{"formula": "AlAg", "sg": "P-6m2", "case": "1 + 1 superlattice", "xc": "rSCAN", "density of states N(E) averaged over approximately EF ± 0.4 eV [states/eV per atom]": 0.235}
{"formula": "CaCuAuSn2", "sg": "P2/m", "case": "1 + 1 superlattice", "xc": "HSE12s", "density of states N(E) averaged over approximately EF ± 0.4 eV [states/eV per atom]": 0.319}
{"formula": "tetragonal CdNb2Zr", "sg": "P42/mmc, No. 131", "xc": "HSE06", "density of states N(E) averaged over approximately EF ± 0.4 eV [states/eV per atom]": 0.879}
{"formula": "trigonal ordered Hf0.5Zr0.5NiCuAl", "sg": "P3m1, No. 156", "case": "1 + 1 superlattice", "xc": "optB86b-vdW", "density of states N(E) averaged over approximately EF ± 0.4 eV [states/eV per atom]": 0.523}
{"formula": "monoclinic BiPt2CaSb", "sg": "P21/m, No. 11", "xc": "r2SCAN", "density of states N(E) averaged over approximately EF ± 0.4 eV [states/eV per atom]": 0.432}
{"formula": "tetragonal SnPtSrSiGe", "sg": "P4mm, No. 99", "case": "2 + 2 superlattice", "xc": "r2SCAN", "density of states N(E) averaged over approximately EF ± 0.4 eV [states/eV per atom]": 0.270}
{"formula": "orthorhombic ordered Zr0.5Ti0.5TaV2Ge2", "sg": "Pmm2, No. 25", "case": "2 + 2 superlattice", "xc": "PBEsol", "density of states N(E) averaged over approximately EF ± 0.4 eV [states/eV per atom]": 0.529}
{"formula": "Co4Mn2GaSi", "sg": "P4/mmm", "case": "1 + 1 superlattice", "xc": "r2SCAN", "density of states N(E) averaged over approximately EF ± 0.4 eV [states/eV per atom]": 0.448, "spin polarization near EF [%]": 49.91, "largest on-site spin moment [Bohr magnetons]": 3.188}
{"formula": "Ti4AlGaO2", "sg": "P-3m1", "case": "2 + 2 superlattice", "xc": "r²SCAN+D3(BJ)", "density of states N(E) averaged over approximately EF ± 0.4 eV [states/eV per atom]": 0.581}
{"formula": "Hf2Sn2S2Se5Te", "sg": "P3m1", "case": "2 + 2 superlattice", "xc": "r²SCAN-L", "density of states N(E) averaged over approximately EF ± 0.4 eV [states/eV per atom]": 0.126}
{"formula": "orthorhombic TiSeS", "sg": "Imma, No. 74", "case": "1 + 1 superlattice", "xc": "r2SCAN", "density of states N(E) averaged over approximately EF ± 0.4 eV [states/eV per atom]": 0.180}
{"formula": "NaCl-type mercury sulfide", "xc": "PBEsol", "density of states N(E) averaged over approximately EF ± 0.4 eV [states/eV per atom]": 0.411}